Formula, Space group, Case, Functional, Remark, Result
monoclinic HfO2, P21/c, Mn on Hf's site, r²SCAN with HSE06 band edges, this method missed its lab check on levels, ZPL (h⁺ capture at q = -2) 3.00 eV; Franck-Condon shift dFC for capture of a hole by a center of charge -2 1.08 eV; average phonon energy ⟨ħω⟩ for hole trapping at a defect of charge -2 56 meV; lower bound on the electron–phonon coupling strength (Huang–Rhys S) for hole capture at defect charge -2 19.4; classical nonradiative hole-trapping barrier (defect charge -2 before capture) 0.85 eV; emission bandwidth at 300 K for hole capture by a center of charge -2 0.65 eV
3C-SiC, F-43m, Re on Si's site, DD-RSH-CAM, -, "ZPL (e⁻ capture at q = +2) 2.10 eV; reorganisation energy λ for electron capture by a centre of charge +2 0.35 eV; average phonon energy for electron capture in charge state +2 99 meV; Huang–Rhys factor S (lower bound, electron capture, q = +2) 3.6; classical NMP barrier (e⁻ capture, initial charge state +2) 2.16 eV; PL band maximum ħω_max for radiative capture of a CBM electron in charge state +2 1.75 eV"
ZrSiO4, I4_1/amd, Nb_Si, r²SCAN with HSE06 band edges, this method missed its lab check on levels, ZPL (h⁺ capture at q = 0) 4.81 eV; Franck-Condon shift dFC for capture of a hole by a center of charge 0 1.08 eV; average phonon energy ⟨ħω⟩ for hole trapping at a defect of charge 0 83 meV; lower bound on the electron–phonon coupling strength (Huang–Rhys S) for hole capture at defect charge 0 12.9; classical nonradiative hole-trapping barrier (defect charge 0 before capture) 3.23 eV; emission bandwidth at 300 K for hole capture by a center of charge 0 0.74 eV
cubic BAs, F-43m, Co on B's site, DD-RSH-CAM, this method missed its lab check on levels, "ZPL (e⁻ capture at q = 0) 1.33 eV; reorganisation energy λ for electron capture by a centre of charge 0 0.12 eV; average phonon energy for electron capture in charge state 0 69 meV; Huang–Rhys factor S (lower bound, electron capture, q = 0) 1.8; classical NMP barrier (e⁻ capture, initial charge state 0) 2.90 eV; PL band maximum ħω_max for radiative capture of a CBM electron in charge state 0 1.20 eV"
ZrO2, P4_2/nmc, Mo_Zr, DD-RSH-CAM, -, "ZPL (e⁻ capture at q = +2) 3.47 eV; reorganisation energy λ for electron capture by a centre of charge +2 1.09 eV; average phonon energy for electron capture in charge state +2 89 meV; Huang–Rhys factor S (lower bound, electron capture, q = +2) 12.3; classical NMP barrier (e⁻ capture, initial charge state +2) 1.28 eV; PL band maximum ħω_max for radiative capture of a CBM electron in charge state +2 2.37 eV"
cristobalite-like GeSe2, I-42d, Ta on Ge's site, hybrid DFT (HSE06), this method missed its lab check on levels, "ZPL (e⁻ capture at q = +1) 1.37 eV; reorganisation energy λ for electron capture by a centre of charge +1 0.17 eV; average phonon energy for electron capture in charge state +1 28 meV; Huang–Rhys factor S (lower bound, electron capture, q = +1) 6.1; classical NMP barrier (e⁻ capture, initial charge state +1) 2.12 eV; PL band maximum ħω_max for radiative capture of a CBM electron in charge state +1 1.20 eV"
h-BN, -, Hf_B, DD-RSH-CAM, this method missed its lab check on levels, ZPL (h⁺ capture at q = 0) 4.60 eV; Franck-Condon shift dFC for capture of a hole by a center of charge 0 0.94 eV; average phonon energy ⟨ħω⟩ for hole trapping at a defect of charge 0 111 meV; lower bound on the electron–phonon coupling strength (Huang–Rhys S) for hole capture at defect charge 0 8.4; classical nonradiative hole-trapping barrier (defect charge 0 before capture) 3.59 eV; peak photon energy emitted if hole capture by the 0 charge state is radiative 3.67 eV
2H-MoS2, P6_3/mmc, Zn_i, DD-RSH-CAM, a lower state may be missing; this method missed its lab check on levels, ZPL (h⁺ capture at q = 0) 0.89 eV; Franck-Condon shift dFC for capture of a hole by a center of charge 0 0.02 eV; peak photon energy emitted if hole capture by the 0 charge state is radiative 0.87 eV; emission bandwidth at 300 K for hole capture by a center of charge 0 0.07 eV
rutile MgF2, P42/mnm, Zr on Mg's site, DD-RSH-CAM, -, ZPL (h⁺ capture at q = +1) 8.44 eV; Franck-Condon shift dFC for capture of a hole by a center of charge +1 1.86 eV; average phonon energy ⟨ħω⟩ for hole trapping at a defect of charge +1 65 meV; lower bound on the electron–phonon coupling strength (Huang–Rhys S) for hole capture at defect charge +1 28.4; classical nonradiative hole-trapping barrier (defect charge +1 before capture) 5.85 eV; peak photon energy emitted if hole capture by the +1 charge state is radiative 6.59 eV
beta-Ga2O3, C2/m, "Re_Ga, at the 4i position with 6 O nearest neighbours at 2.00 Å on average", hybrid DFT (HSE06), -, "ZPL (e⁻ capture at q = +2) 2.45 eV; reorganisation energy λ for electron capture by a centre of charge +2 1.03 eV; average phonon energy for electron capture in charge state +2 85 meV; Huang–Rhys factor S (lower bound, electron capture, q = +2) 12.0; classical NMP barrier (e⁻ capture, initial charge state +2) 0.49 eV; PL band maximum ħω_max for radiative capture of a CBM electron in charge state +2 1.42 eV"
diamond cubic Si, Fd-3m, Ag_Si, DD-RSH-CAM, -, ZPL (e⁻ capture at q = +1) 0.70 eV
tungstenite (WS2), P6_3/mmc, Sn_W, r²SCAN+rVV10 with HSE06 band edges, -, ZPL (h⁺ capture at q = -2) 1.07 eV; Franck-Condon shift dFC for capture of a hole by a center of charge -2 0.04 eV; emission bandwidth at 300 K for hole capture by a center of charge -2 0.11 eV
2H-MoTe2, P63/mmc, Hf on Mo's site, hybrid DFT (HSE06), -, ZPL (h⁺ capture at q = -2) 0.68 eV; Franck-Condon shift dFC for capture of a hole by a center of charge -2 0.07 eV; peak photon energy emitted if hole capture by the -2 charge state is radiative 0.62 eV; emission bandwidth at 300 K for hole capture by a center of charge -2 0.14 eV
wurtzite AlN, -, Pd_Al, hybrid DFT (HSE06), -, "ZPL (e⁻ capture at q = 0) 3.12 eV; reorganisation energy λ for electron capture by a centre of charge 0 0.58 eV; average phonon energy for electron capture in charge state 0 85 meV; Huang–Rhys factor S (lower bound, electron capture, q = 0) 6.8; classical NMP barrier (e⁻ capture, initial charge state 0) 2.78 eV; PL band maximum ħω_max for radiative capture of a CBM electron in charge state 0 2.54 eV"
zinc-blende GaSb, F-43m, P on Ga's site, hybrid DFT (HSE06), an unsure finite-size correction, ZPL (h⁺ capture at q = 0) 0.51 eV
zincite (ZnO), -, Mn_i, DD-RSH-CAM, a lower state may be missing; this method missed its lab check on levels, "ZPL (e⁻ capture at q = +3) 3.04 eV; reorganisation energy λ for electron capture by a centre of charge +3 1.79 eV; average phonon energy for electron capture in charge state +3 62 meV; Huang–Rhys factor S (lower bound, electron capture, q = +3) 29.1; classical NMP barrier (e⁻ capture, initial charge state +3) 0.22 eV; PL band maximum ħω_max for radiative capture of a CBM electron in charge state +3 1.25 eV"
alpha-Al2O3, -, Rh_Al, r²SCAN with HSE06 band edges, -, ZPL (h⁺ capture at q = -1) 5.58 eV; Franck-Condon shift dFC for capture of a hole by a center of charge -1 1.49 eV; average phonon energy ⟨ħω⟩ for hole trapping at a defect of charge -1 77 meV; lower bound on the electron–phonon coupling strength (Huang–Rhys S) for hole capture at defect charge -1 19.3; classical nonradiative hole-trapping barrier (defect charge -1 before capture) 2.80 eV; emission bandwidth at 300 K for hole capture by a center of charge -1 0.84 eV
B-Ta2O5, C2/c, "F_O, 8f site, 2-fold Ta coordination, ⟨d⟩ = 1.92 Å", r²SCAN with HSE06 band edges + a polaron self-interaction correction, this method missed its lab check on levels, ZPL (h⁺ capture at q = 0) 4.27 eV; Franck-Condon shift dFC for capture of a hole by a center of charge 0 0.61 eV; average phonon energy ⟨ħω⟩ for hole trapping at a defect of charge 0 85 meV; lower bound on the electron–phonon coupling strength (Huang–Rhys S) for hole capture at defect charge 0 7.1; classical nonradiative hole-trapping barrier (defect charge 0 before capture) 5.50 eV; emission bandwidth at 300 K for hole capture by a center of charge 0 0.56 eV
HfZrO4, Cmmm, Na_i, r²SCAN with HSE06 band edges + a polaron self-interaction correction, the carriers may be the host's own; a lower state may be missing, ZPL (h⁺ capture at q = 0) 4.73 eV; Franck-Condon shift dFC for capture of a hole by a center of charge 0 0.85 eV; average phonon energy ⟨ħω⟩ for hole trapping at a defect of charge 0 76 meV; lower bound on the electron–phonon coupling strength (Huang–Rhys S) for hole capture at defect charge 0 11.2; classical nonradiative hole-trapping barrier (defect charge 0 before capture) 4.41 eV; emission bandwidth at 300 K for hole capture by a center of charge 0 0.63 eV
low quartz (SiO2), -, Sn_Si, r²SCAN with HSE06 band edges, a charge may not be stable, ZPL (h⁺ capture at q = -1) 6.11 eV; Franck-Condon shift dFC for capture of a hole by a center of charge -1 1.99 eV; average phonon energy ⟨ħω⟩ for hole trapping at a defect of charge -1 62 meV; lower bound on the electron–phonon coupling strength (Huang–Rhys S) for hole capture at defect charge -1 32.0; classical nonradiative hole-trapping barrier (defect charge -1 before capture) 2.14 eV; emission bandwidth at 300 K for hole capture by a center of charge -1 0.91 eV
CuAu-ordered GaAlAs2, -, "N_i, ordered alloy", hybrid DFT (HSE06), a lower state may be missing; this method missed its lab check on levels, ZPL (h⁺ capture at q = -1) 0.96 eV; Franck-Condon shift dFC for capture of a hole by a center of charge -1 0.49 eV; average phonon energy ⟨ħω⟩ for hole trapping at a defect of charge -1 36 meV; lower bound on the electron–phonon coupling strength (Huang–Rhys S) for hole capture at defect charge -1 13.6; classical nonradiative hole-trapping barrier (defect charge -1 before capture) 0.11 eV; peak photon energy emitted if hole capture by the -1 charge state is radiative 0.47 eV
GeSi3, P-4m2, "Mo_i, ordered alloy", DD-RSH-CAM, a lower state may be missing; this method missed its lab check on levels, ZPL (e⁻ capture at q = +1) 0.61 eV; reorganisation energy λ for electron capture by a centre of charge +1 0.06 eV; PL band maximum ħω_max for radiative capture of a CBM electron in charge state +1 0.56 eV; FWHM at 300 K of the luminescence from electron capture by a centre of charge +1 0.13 eV
ScAl7N8, Cm, "P on Al's site, an ordered alloy, on the 2a site with 4 N neighbours at a mean 1.91 Å", r²SCAN with HSE06 band edges, a charge may not be stable, ZPL (h⁺ capture at q = -1) 4.34 eV; Franck-Condon shift dFC for capture of a hole by a center of charge -1 1.35 eV; average phonon energy ⟨ħω⟩ for hole trapping at a defect of charge -1 52 meV; lower bound on the electron–phonon coupling strength (Huang–Rhys S) for hole capture at defect charge -1 25.8; classical nonradiative hole-trapping barrier (defect charge -1 before capture) 1.66 eV; emission bandwidth at 300 K for hole capture by a center of charge -1 0.71 eV
alpha-Si3N4, P31c, "Zr_Si, 6c Wyckoff site, 4 N neighbors, mean distance 1.74 Å", hybrid DFT (HSE06), -, ZPL (h⁺ capture at q = -1) 4.93 eV; Franck-Condon shift dFC for capture of a hole by a center of charge -1 0.86 eV; average phonon energy ⟨ħω⟩ for hole trapping at a defect of charge -1 88 meV; lower bound on the electron–phonon coupling strength (Huang–Rhys S) for hole capture at defect charge -1 9.7; classical nonradiative hole-trapping barrier (defect charge -1 before capture) 4.84 eV; peak photon energy emitted if hole capture by the -1 charge state is radiative 4.07 eV